Calculated properties

formula, symmetry, case, theory, n-type DOS effective mass md* at the HSE06 level [m_0]
Sn2Hg3Ag4Se9, P1, -, "HSE06 with spin-orbit coupling where it matters, at 300 K", 0.16
In2ZnGeAs4, I-42m, -, "HSE06 with spin-orbit coupling where it matters, at 300 K", 0.04
Mg5SeS4, I4/mmm, carriers: electrons, "HSE06 with spin-orbit coupling where it matters, at 300 K", 0.67
Al2Si2O7, C2/c, -, "HSE06 with spin-orbit coupling where it matters, at 300 K", 0.43
rhombohedral perovskite GaLaO3, -, carriers: electrons, "HSE06 with spin-orbit coupling where it matters, at 300 K", 0.49
SbCl4F, I-4, -, "HSE06 with spin-orbit coupling where it matters, at 300 K", 0.70